First-principles data

* bare Si(100), with buckled dimers (p(2×2)), one impact of a neutral 50 eV Ar atom, incident at 55° from the normal, on a line that passes 1.52 Å from Si 0.7 Å below the top and 1.34 Å from Si 1.4 Å below the top, slab at 0 K, at the moment of the greatest force on the projectile: r2SCAN molecular dynamics (remark: one trajectory, not a mean) force on the projectile 59.8 eV/Å, distance from the projectile to the nearest Si atom 1.42 Å, depth of the projectile (below the host's highest atom, negative above it) -0.09 Å, kinetic energy of the projectile 15.88 eV
* CH3-functionalized amorphous SiO2 (4.1 Si-CH3 per nm²), one impact of a neutral 25 eV H atom, incident along the normal, on a line that passes 0.98 Å from H 1.2 Å above the top and 1.54 Å from H 1.4 Å above the top, slab at 0 K, at the moment of the greatest force on the projectile: r2SCAN molecular dynamics (remark: one trajectory, not a mean; a learned potential made the glass) force on the projectile 29.7 eV/Å, distance from the projectile to the nearest Si atom 0.97 Å, kinetic energy of the projectile 13.88 eV
* single WS2 sheet, one impact of a neutral 25 eV Ar atom, incident along the normal, on a line that passes 0.49 Å from S at the top and 1.42 Å from W 1.6 Å below the top, slab at 0 K, at the moment of the greatest force on the projectile: r2SCAN molecular dynamics (remark: one trajectory, not a mean) force on the projectile 27.2 eV/Å, distance from the projectile to the nearest S atom 1.63 Å, depth of the projectile (below the host's highest atom, negative above it) -1.24 Å, kinetic energy of the projectile 8.34 eV
* reconstructed β-Si3N4(0001) surface, free of adsorbates, one impact of a neutral 35 eV Ar atom, incident along the normal, aimed at a point 0.1 Å from the highest atom, which is N, on a line that passes 0.10 Å from N at the top and 1.47 Å from Si 0.6 Å below the top, slab at 0 K, at the moment of the greatest force on the projectile: r2SCAN molecular dynamics (remark: one trajectory, not a mean) force on the projectile 21.4 eV/Å, distance from the projectile to the nearest N atom 1.55 Å, kinetic energy of the projectile 22.46 eV